Crystal	Symmetry	Case	Functional	Remark	Work function φ [eV]	observed
AgAuNi₂ (010)	C2/m, No. 12	slab thickness = 6.9 Å	PBE	-	4.6	-
TiGe2	-	(001) film, about 11 Å thick	PBEsol	-	4.1	-
Co₂RhRu₂ (112̄0)	R3m, No. 160	slab thickness = 7.8 Å	PBEsol	-	4.5	-
CoFe	-	(110)-oriented slab, thickness of about 10 Å, with substitution of the outermost Co by Ru	PBEsol	-	5.1	-
hcp zinc (101̄0)	P6₃/mmc, No. 194	slab thickness = 13.8 Å	PBE	-	4.1	Zn (P63/mmc): work function 4.31 eV (293 K, photoelectric threshold)
WGeSi	-	(001)-oriented slab, ~12 Å thick ({101} of the parent tetragonal lattice), outermost Ge replaced by Ta	LDA	-	3.9	-
NbTiSi₄ (100)	Pmma, No. 51	slab thickness = 5.4 Å	LDA	-	4.6	-
Pr	P63/mmc	(0001) surface, 8.3 Å film	r²SCAN+rVV10	doubtful	3.2	Pr (hexagonal, P63/mmc): work function 2.7 eV (photoelectric)